Simulation summary

compound; case; theory; remark; result
α-cristobalite SiO2(101) with a single-silanol density of 4.9 nm⁻²; band of the antisymmetric C-H stretch of CH3 bonded to O (4 modes per cell) at the reacting site after the step O-Hf(OMe)3* + H2O → O-Hf(OH)(OMe)2* + MeOH (earlier: Hf(OMe)4 monomer binds at O-H and loses OMe as MeOH), cell area 1.6 nm²; rev-vdW-DF2; the product may have lower forms; mean bond length ⟨r⟩ of the stretching bonds 1.104 Å
β-Si3N4(0001) with 6.0 NH2/nm² and 6.0 NH/nm²; band of the antisymmetric N-B stretch of BH2 bonded to B and N (2 modes per cell) at the reacting site after the step N-H* + B2H6 → N-B2H5* + H2, cell area 1.5 nm²; rev-vdW-DF2; the product may have lower forms; mean bond length ⟨r⟩ of the stretching bonds 1.553 Å
clean Ge(100)-p(2×2) with buckled dimers; band of the Ge-O stretch of O bonded to Ge and Mo (one mode per cell) at the reacting site before the step MoO2Cl* → MoO2* + Cl* (earlier: MoO2Cl2 dissociates at its bond to Cl), cell area 1.3 nm²; r²SCAN+rVV10; -; "mean bond length ⟨r⟩ of the stretching bonds 1.898 Å; longitudinal Cartesian force constant between the bonded atoms 8.2 eV/Å²"
HfO2 (amorphous, surface OH: 6.7 nm⁻²); "band of the symmetric Hf-O stretch of OH bonded to two Hf (mixed with the Hf-O stretch of OH bonded to Hf; one mode per cell) at the reacting site before the step O-H* + HfCl4 → O-HfCl3* + HCl, cell area 1.2 nm²"; rev-vdW-DF2; one small patch, and a learned potential made the glass; mean bond length ⟨r⟩ of the stretching bonds 2.123 Å
hydroxylated (0001) surface of hexagonal La2O3 with 10.0 OH groups per square nanometer; "band of the O-H stretch of weakly hydrogen-bonded OH bonded to three La (the higher in wavenumber of 2 such; 2 modes per cell) at the reacting site after the step O-H* + HfCl4 → O-HfCl3* + HCl, cell area 1.2 nm²"; DFT-PBEsol; "one of several forms of this termination; the product may have lower forms"; mean bond length ⟨r⟩ of the stretching bonds 0.976 Å
bare Mo(110); band of the symmetric W-F stretch of F bonded to Mo and W (one mode per cell) at the reacting site before the step WF4* → WF3* + F* (earlier: WF6 dissociates at its bond to F, then the fragment gives F to the face), 1.1 nm² cell; r²SCAN+rVV10; -; "mean bond length ⟨r⟩ of the stretching bonds 1.961 Å; longitudinal Cartesian force constant between the bonded atoms 14.3 eV/Å²"
Si(100)-(2×1), with one NH2 and one H on each dimer, and every NH2 on the same side of the row; band of the Hf-N stretch of NH bonded to Hf and Si (one mode per cell) at the reacting site after the step N-H* + Hf(NEtMe)4 → N-Hf(NEtMe)3* + HNEtMe, 1.2 nm² cell; r²SCAN+rVV10; the product may have lower forms; "mean bond length ⟨r⟩ of the stretching bonds 2.116 Å; longitudinal Cartesian force constant between the bonded atoms 10.7 eV/Å²"
Ru(0001) with hcp-site O at one-quarter-monolayer coverage in a (2×2) arrangement; "band of the symmetric Ti-O stretch of O bonded to three Ru and Ti (mixed with the Ru-O stretch of O bonded to three Ru and Ti; one mode per cell) at the reacting site after the step Ti(NMe2)4 → Ti(NMe2)3* + NMe2*, cell area 1.0 nm²"; rev-vdW-DF2; the product may have lower forms; mean bond length ⟨r⟩ of the stretching bonds 1.996 Å
bare amorphous-InGaZnO4 surface; "band of the Al-O stretch of O bonded to Al and Ga (mixed with the Ga-O stretch of O bonded to Al and Ga; one mode per cell) at the reacting site after the step AlMe2* → AlMe* + Me* (earlier: AlMe3 monomer dissociates at its bond to Me), cell area 1.2 nm²"; DFT-PBEsol; "one small patch, and a learned potential made the glass; the product may have lower forms"; mean bond length ⟨r⟩ of the stretching bonds 1.698 Å